Computed values

Crystal; Case; Theory; Remark; Result
hydroxylated m-HfO₂(001) at a bridging OH coverage of 7.6 nm⁻²; P atom (bonded to 3 H, and to Hf of the surface) of intact adsorbed PH3, θ = 0.95 nm⁻²; PBEsol ΔSCF on r²SCAN+rVV10 geometries; not checked against measurements; EB(P 2p3/2) − EB(P 2p3/2 of P bonded to 3 H in gas-phase PH₃) -0.55 eV
α-cristobalite SiO₂(101) with 4.9 Q³ silanols/nm²; "P atom (in C4H12N2P; bonded to 2 N, and to O of the surface) of the adsorbed product of the step O-H* + P(NMe2)3 → O-P(NMe2)2* + HNMe2, θ = 0.61 nm⁻²"; PBEsol ΔSCF on r²SCAN+rVV10 geometries; "not checked against measurements; the product may have lower forms"; core-level P 2p3/2 binding-energy shift (relative to P bonded to 3 N in gaseous P(NMe2)3) 1.35 eV
clean TiN(100) slab; "P atom (in C4H10O3P; bonded to 3 O and C) of reacted BuPO3H2 (split into C4H10O3P (on Ti) and H (on Ti)), θ = 0.56 nm⁻²"; r²SCAN ΔSCF on r²SCAN+rVV10 geometries; "not checked against measurements; other products may be lower; the hole is probably overscreened in this small cell"; "core-level P 2p3/2 binding-energy shift (relative to P bonded to 3 O and C in gaseous BuPO3H2, after adding the adsorbate-free surface's work function) -2.98 eV; final-state (screening) part of the P 2p3/2 shift (relative to P bonded to 3 O and C in gaseous BuPO3H2, after adding the adsorbate-free surface's work function) -2.08 eV"